{"compound": "a-SiO2 (4.1 OH/nm²)", "system": "reaction O-H* + Ru(EtCp)2 → O-Ru(EtCp)* + EtCpH (Ru(EtCp)2 = bis(ethylcyclopentadienyl)ruthenium) at a full inhibitor layer of trimethoxy(propyl)silane (bound by Si(nPr)(OMe)3 + H* → SiC5H13O2* + CH4O; 2.8 per nm²), less one molecule per cell,, 1.45 nm² supercell, gas pressure 10 Pa", "method": "transition-state theory on rev-vdW-DF2//r2SCAN+rVV10", "remark": "not checked against measurements; one patch of a glass that a learned potential made; the slab has a lower form; with estimated vibrations", "log10 of the net turnover frequency in s⁻¹ at 150 °C, neglecting competing reactions": -23.5}
{"compound": "aminated m-HfO2(001) slab carrying bridge-bonded NH2 (3.8 nm⁻²) and bridge-bonded OH (3.8 nm⁻²)", "system": "reaction N-H* + MoO2Cl2 → N-MoO2Cl* + HCl, 1.06 nm² surface unit cell", "method": "rev-vdW-DF2//r2SCAN+rVV10", "remark": "r2SCAN+rVV10 missed its lab check on barriers; a higher saddle may lie on the way; the slab has a lower form", "surface reaction barrier starting from the adsorbed state [eV]": 1.09, "ETS − E(separated reactants) [eV]": -0.43}
{"compound": "NH/TiN(111) (1 ML, adsorbed at the next-layer N sites)", "system": "reaction Ru(tmm)(CO)3 → Ru(tmm)(CO)2* + CO (Ru(tmm)(CO)3 = tricarbonyl(trimethylenemethane)ruthenium), 0.93 nm² supercell, gas pressure 10 Pa", "method": "transition-state theory on rev-vdW-DF2//r2SCAN+rVV10", "remark": "this method missed its lab check on sticking probabilities; a product has no bond to the surface, and might desorb", "log10 of the backward rate constant (s⁻¹) at 250 °C": 9.3}